Simulation summary

| compound | case | theory | remark | mean total intrinsic atomic orbital charge on the outer waters [e] |
|---|---|---|---|---|
| Rh(H₂O)₆³⁺ (aq) | singlet state, octahedral geometry | ωB97M-V/SMD//B3LYP-D4 with 12 explicit outer waters | - | 1.00 |
| [Hg(OH)(H₂O)₃]⁺(aq) | disphenoidal, singlet | ωB97M-V/SMD//B3LYP-D4 with 12 explicit outer waters | - | 0.28 |
| aqueous C2H10N2²⁺ | singlet, protonated at amine N ×2; ligand, in any protonation state: ethylenediamine | ωB97M-V/SMD//B3LYP-D4 with 12 explicit outer waters | a structure keeps a stray imaginary mode | 0.32 |
| aqueous C3H3NS | singlet; ligand, in any protonation state: thiazole | ωB97M-V/SMD//B3LYP-D4 with 12 explicit outer waters | - | -0.10 |
| aqueous C₆H₁₉N₄⁺ ion | singlet, protonated at amine N; ligand, in any protonation state: triethylenetetramine | ωB97M-V/SMD//B3LYP-D4 with 12 explicit outer waters | - | -0.14 |
| aqueous NH3OH⁺ | singlet, protonated at O on N and amine N; ligand, in any protonation state: hydroxylamine | ωB97M-V/SMD//B3LYP-D4 with 12 explicit outer waters | - | 0.28 |
| aqueous C₉H₆NO⁻ ion | singlet; ligand, in any protonation state: 8-hydroxyquinolinate | ωB97M-V/SMD//B3LYP-D4 with 12 explicit outer waters | - | -0.39 |
| aqueous [Cu(OH)4]⁻ | square planar, singlet | ωB97M-V/SMD//B3LYP-D4 with 12 explicit outer waters | - | -0.44 |
| aqueous [AsO(OH)₂]⁻ ion | trigonal-pyramidal geometry, singlet state | ωB97M-V/SMD//B3LYP-D4 with 12 explicit outer waters | - | -0.41 |
| aqueous C₂H₃O₂⁻ ion | singlet; ligand, in any protonation state: acetate | ωB97M-V/SMD//B3LYP-D4 with 12 explicit outer waters | - | -0.39 |
| aqueous C4H15N3²⁺ | singlet, protonated at amine N ×2; ligand, in any protonation state: diethylenetriamine | ωB97M-V/SMD//B3LYP-D4 with 12 explicit outer waters | - | 0.19 |
| aqueous C2H6O7P2²⁻ | singlet, protonated at alcohol O and phosphoryl O ×2; ligand, in any protonation state: 1-hydroxyethane-1,1-diphosphonate | ωB97M-V/SMD//B3LYP-D4 with 12 explicit outer waters | - | -0.49 |
| [Hf(OH)₆]²⁻(aq) | singlet state, octahedral geometry | ωB97M-V/SMD//B3LYP-D4 with 12 explicit outer waters | a structure keeps a stray imaginary mode | -0.82 |
| [NbO₂(OH)₃]²⁻(aq) | TBPY-5 geometry, singlet spin state | ωB97M-V/SMD//B3LYP-D4 with 12 explicit outer waters | - | -0.69 |
| aqueous [VO2(H2O)4]⁺ | octahedral, singlet | ωB97M-V/SMD//B3LYP-D4 with 12 explicit outer waters | - | 0.49 |
| H₂S in water | singlet; ligand, in any protonation state: sulfide | ωB97M-V/SMD//B3LYP-D4 with 12 explicit outer waters | - | -0.02 |
| [Ru(OH)₄(H₂O)₂] species in an aqueous medium | geometry: octahedral, multiplicity: 3 | ωB97M-V/SMD//B3LYP-D4 with 12 explicit outer waters | - | -0.05 |
| aqueous HS₂O₃⁻ ion | singlet, protonated at S; ligand, in any protonation state: thiosulfate | ωB97M-V/SMD//B3LYP-D4 with 12 explicit outer waters | a structure keeps a stray imaginary mode | -0.23 |
| aqueous C3H2O4²⁻ | singlet; ligand, in any protonation state: malonate | ωB97M-V/SMD//B3LYP-D4 with 12 explicit outer waters | - | -0.64 |
| aqueous C5H10NO4⁺ | singlet, protonated at amine N and carboxyl O ×2; ligand, in any protonation state: L-glutamate | ωB97M-V/SMD//B3LYP-D4 with 12 explicit outer waters | - | 0.24 |
| C₃H₄N₂ in water | singlet, protonated at ring N; ligand, in any protonation state: pyrazole | ωB97M-V/SMD//B3LYP-D4 with 12 explicit outer waters | - | -0.06 |